AsCaCo7Hf5Sb7TaTi in R3m | PBEsol | magnetic moment 0.0 μ_B/atom
Ni2O7Tl2 in Fd-3m | r²SCAN+U | magnetic moment 0.0 μ_B/atom
orthorhombic MgN2Sn | r2SCAN | magnetic moment 0.0 μ_B/atom
Ca3HfLaO9Ta in P21/c | r2SCAN | magnetic moment 0.0 μ_B/atom
Cu10Hf3Mg5O20Ti2 in C2/m | HSE06 | magnetic moment 0.0 μ_B/atom
BaN2OW in Pna21 | r²SCANh | magnetic moment 0.0 μ_B/atom
monoclinic Mo2O8Zr in C2/c | vdW-DF3-opt2 | magnetic moment 0.0 μ_B/atom
N36Sc17Ti18 in I-4m2 | PBEsol | magnetic moment 0.0 μ_B/atom
GeSi7Ta4 in P3212 | r2SCAN | magnetic moment 0.0 μ_B/atom
BiZn(OH)Te2·5H2O in Cm | optB86b-vdW | magnetic moment 0.0 μ_B/atom
BiFeO6PbTi in Pc | r²SCAN+U | magnetic moment 0.0 μ_B/atom
GeScSi in Cmcm | r2SCAN | magnetic moment 0.0 μ_B/atom
NbON in Pbca | r²SCAN+rVV10 | magnetic moment 0.0 μ_B/atom
C3Cl2Li6 in P21/c | HSE06 | magnetic moment 0.0 μ_B/atom
CuCdAl3Sb2Te3 in Imm2 | r²SCAN+rVV10 | magnetic moment 0.0 μ_B/atom
Al2Ge7Se in I-4m2 | r²SCAN+rVV10 | magnetic moment 0.0 μ_B/atom
Ta2WRe in Cmmm | r2SCAN | magnetic moment 0.0 μ_B/atom
Th2VN3 in Immm | r2SCAN | magnetic moment 0.0 μ_B/atom
La2SnO2S2 in R-3m | r2SCAN | magnetic moment 0.0 μ_B/atom
GeNi in P4/nmm | r2SCAN | magnetic moment 0.0 μ_B/atom
HgCdGeS4 in I-4 | r²SCAN+rVV10 | magnetic moment 0.0 μ_B/atom
BaN8Si2Sr2Ta2 in Pca21 | r2SCAN | magnetic moment 0.0 μ_B/atom
Li2Cd3GeTe3Se3 in P1 | r2SCAN | magnetic moment 0.0 μ_B/atom
AgSn2SbTe2Se2 in Cmmm | r²SCAN+rVV10 | magnetic moment 0.0 μ_B/atom